DFT results

Q: What does PET-MAD-S 1.6 (machine-learned potential) give for ZnYGaSe2STe (#1) (in the unit cell of ZnInGaSe2STe) (remark: without LO-TO splitting)?
A: The maximum zone-center phonon frequency (no LO-TO splitting) is 335 cm-1.

Task: estimate the PET-OMAD-S (machine-learned potential) result for Cu3Au-type Pt3In (remark: without LO-TO splitting).
Answer: maximum zone-center phonon frequency (no LO-TO splitting) 184 cm-1

Q: What does r2SCAN give for Ba2BiNbO6 (#148) (-1% biaxial strain parallel to (0001)) (remark: without LO-TO splitting)?
A: The maximum zone-center phonon frequency (no LO-TO splitting) is 765 cm-1.

Q: What does rVV10 give for H4SnP2F2 (#12) (-1% biaxial strain parallel to (001)) (remark: without LO-TO splitting)?
A: The maximum zone-center phonon frequency (no LO-TO splitting) is 2400 cm-1.